First-principles data

Rh4Zn3Sb in I4/mmm, Cd substituting for Sb, 1 in 4; MS1; density of electronic states g(E) within roughly 0.4 eV on either side of the Fermi level: 0.296 states/eV per atom
orthorhombic Mn2Co3Ge (manganese cobalt germanide) in Cmmm; GGA-PBEsol; density of electronic states g(E) within roughly 0.4 eV on either side of the Fermi level: 0.601 states/eV per atom; near-EF spin polarization: 70.79 %; largest single-site spin moment (m_max): 2.970 Bohr magnetons
GeSi3C3Sn in Amm2, (010) surface, 6.9 Å film; HISS; theoretical Eg: 0.0 eV
monoclinic CeY3S6 (cerium yttrium sulfide) in P21/m; PBEsol+SOC; magnetic moment per atom: 0.1 Bohr magnetons per atom
rhombohedral Mg2YCu2Ge2 (magnesium yttrium copper germanide) in R-3m, (11-20) surface plane, 6.3-Å-thick slab; HSE06 hybrid DFT (remark: doubtful: the cells may differ in a second way, such as a distortion that only some of them made, so their differences needn't come from the stated change); workfunction: 4.2 eV
orthorhombic CaTiO3 (calcium titanate) in Imma, arsenic replacing oxygen (4-fold site), 1/24 substitution; r2SCAN+D3(BJ)-ATM (remark: doubtful: it includes the strain energy of another functional's geometry); energy of substitution: 8.8 eV
rhombohedral intermetallic Sc4Pt2AuAg in R-3m, (11-20) surface plane, 11.7-Å-thick slab; r2SCAN+SOC (remark: doubtful: it includes the strain energy of another functional's geometry); E_surf: 1.2 J/m^2
monoclinic Zr2Ti5NiSi8 (zirconium titanium nickel silicide) in Pm, neutral missing silicon atom (site 1 of 8), 32 atoms/cell; GGA-PBEsol; density of electronic states g(E) within roughly 0.4 eV on either side of the Fermi level: 0.589 states/eV per atom